Calculated properties

When an interstitial Cu atom neighboring a N-on-O substitution in alpha-aluminum oxide (R-3c) (charge +2, spin 1, about C1 symmetry, nucleus: O with 4 Al at 1.90 to 2.09 Å and 1 Cu at 1.94 Å, 1.94 Å from the atom with the most spin, mean of 2 alike) is calculated with r2SCAN on HSE06 geometries (remark: the sign means little, as η is near 1), the ¹⁷O CQ is 2.75 MHz.

When an interstitial Li atom neighboring a Mg-on-Hf substitution in monoclinic hafnia (charge 0, spin 1/2, about C1 symmetry, nucleus: O with 1 Li at 2.01 Å, 2 Hf at 2.03 to 2.13 Å and 1 Mg at 2.07 Å, 2.68 Å from the atom with the most spin) is calculated with HSE06 (remark: this charge is never the stable one; the sign means little, as η is near 1), the ¹⁷O CQ is -0.90 MHz and the EFG asymmetry (Vxx − Vyy)/Vzz is 0.94.